| crystal | functional | remark | result |
|---|---|---|---|
| the reaction CNH2* → NH2* + C* on Cu(111) | RPBE//rev-vdW-DF2 | not checked against measurements | reaction energy relative to isolated adsorbed species, without coadsorbate interactions 1.78 eV |
| dissociative attachment process e + MoH2Cl3 → Cl⁻ + MoH2Cl2 in the gas phase | B2GP-PLYP-D3(BJ)//ωB97X-D3(BJ) | not checked against measurements | 0 K thermochemical limit for the reaction -0.15 eV |